When bis(cyclopentadienyl)nickel adsorbed on bare (0001) face of ruthenium (A = 1.01 nm² per cell) is calculated with r2SCAN+rVV10 (remark: crowded by its periodic images; the adsorbed molecule has a nearly broken bond), the change in the cell's dipole moment on adsorption (positive if its positive end points outward) is 0.79 e Å, the change in work function on adsorption is -1.46 eV, the zero-point correction to the adsorption energy is -0.15 eV and the harmonic entropy of adsorption (250 °C, 1 bar) is -204 J/(mol K). We ran ωB97M-V//ωB97X-D3(BJ) on the gas-phase dissociative ionization e⁻ + TiCl3(OPh) → TiCl3 + OPh⁺ + 2 e⁻ (remark: not checked against measurements) and found that its thermochemical threshold energy at 0 K is 11.60 eV.